Simulation summary

crystal	space group	case	theory	remark	result
Cd₂Zn₂SeTe₃	P4̄m2	Bi_Te defect (next to 4 Cd), 1 in 12	PBEsol	doubtful	net spin moment of the cell 0.333 μB; largest spin moment on one atom 0.088 μB
LiGaI4	I-4	Pb substituting for Ga, 1 in 5	LDA	-	net spin moment of the cell 0.999 μB; largest spin moment on one atom 0.123 μB
K₂HgSnSe₄	I4̄2m	V_Hg⁰ defect, 32-atom cell	PBEsol	-	net spin moment of the cell 1.998 μB; largest spin moment on one atom 0.198 μB
Ca₄IrO₆	R3̄c	Cd_Ir defect, 1 in 4	LDA	-	net spin moment of the cell 5 μB; largest spin moment on one atom 0.899 μB
CsTlIn₂I₄	P2/m	V_Cs⁰ defect, 32-atom cell	WC	-	net spin moment of the cell 0.996 μB; largest spin moment on one atom 0.325 μB
Sr₂GdNbO₆	P2₁/c	Y_Sr defect, 25% Y	r2SCAN	doubtful	net spin moment of the cell 15 μB
CaAgRhH₆	F4̄3m	Na_Ca defect, 1 in 8	HSE06	doubtful	net spin moment of the cell 0.988 μB
TiSiC2	P-4m2	neutral C vacancy (next to 2 Si and 2 Ti), 32-atom cell	PBEsol	doubtful	net spin moment of the cell 0.217 μB; largest spin moment on one atom 0.027 μB
Li₄Ca₃Si₂N₆	C2/m	Li_Ca⁰ defect (8-fold site), 30-atom cell	MGGAC	doubtful: the moment doesn't fit the electron count, so bands are partly filled on this k-mesh	net spin moment of the cell 0.690 μB; largest spin moment on one atom 0.055 μB
Ni₃GeS₄	I4̄2m	Cr_Ni defect (site 1 of 2), 1 in 12	r2SCAN	doubtful	net spin moment of the cell 0.351 μB
CdI2-type SiS₂	-	vanadium replacing silicon, 1 in 9	optPBE-vdW	-	net spin moment of the cell 0.998 μB; largest spin moment on one atom 0.980 μB
Sr₂ZnO₂I₂	C2/m	Se_I defect, 1 in 12	N12	-	net spin moment of the cell 1.002 μB; largest spin moment on one atom 0.390 μB
6H-Ba₄Ta₂O₉	P6₃/m	Ru_Ta defect, 1 in 4	r2SCAN	-	net spin moment of the cell 3 μB
K₂UO₄	I4/mmm	V_K⁰ defect, 35-atom cell	r2SCAN	doubtful	net spin moment of the cell 0.998 μB
RbTlI₂	R3̄m	Cd_Tl defect, 1 in 7	PBEsol	-	net spin moment of the cell 1 μB; largest spin moment on one atom 0.474 μB
chalcopyrite CdGeP2	I-42d	Fe substituting for Cd, 1 in 8	PBEsol	doubtful: the moment doesn't fit the electron count, so bands are partly filled on this k-mesh	net spin moment of the cell 3.781 μB; largest spin moment on one atom 2.733 μB
Sr3Ca3As4P2	P-62m	neutral P vacancy, 36-atom cell	PBEsol+D3(BJ)	doubtful: the moment doesn't fit the electron count, so bands are partly filled on this k-mesh	net spin moment of the cell 0.751 μB; largest spin moment on one atom 0.031 μB
D03 Fe3Ga	Fm-3m	Ca substituting for Fe (next to 4 Fe and 4 Ga), 1 in 24	PBEsol	doubtful	net spin moment of the cell 46.12 μB
BaCuSb	P63/mmc	Sn substituting for Sb, 1 in 8	r2SCAN+rVV10	doubtful	net spin moment of the cell 0.333 μB; largest spin moment on one atom 0.036 μB
CoSb2-type IrN<sub>2</sub>	-	Er dopant on an Ir site, substituted fraction x = 1/12	OFR2	-	net spin moment of the cell 3 μB; largest spin moment on one atom 2.733 μB
NaAg₂SbBr₆	R3	V_Br⁰ defect (site 1 of 2), 30-atom cell	PBEsol	-	net spin moment of the cell 1 μB; largest spin moment on one atom 0.389 μB
Mg₅VO₆	C2/m	S_O defect (site 2 of 2), 1 in 18	r2SCAN+D3(BJ)	-	net spin moment of the cell 9 μB; largest spin moment on one atom 2.384 μB
GaAl₄P₄As	I4̄	Ga_P⁰ defect, 40-atom cell	r2SCAN	-	net spin moment of the cell 2 μB; largest spin moment on one atom 0.291 μB
MgSnF₆	R3̄	Bi_Sn defect, 1 in 4	optB86b-vdW	-	net spin moment of the cell 1 μB